Calculations on Cl on C's site next to vanadium (V, which isn't a vacancy) on Si's site in 4H-SiC [P63mc] (4H polytype, charge +1, spin 3/2, on the quasi-cubic site of C and the quasi-cubic site of Si, about Cs symmetry) with r2SCAN on HSE06 geometries yield a N↑ − N↓ summed over all C atoms of 0.33 electrons, a N↑ − N↓ summed over all Cl atoms of 0.06 electrons, a N↑ − N↓ summed over all Si atoms of 0.87 electrons and a N↑ − N↓ summed over all V atoms of 1.74 electrons.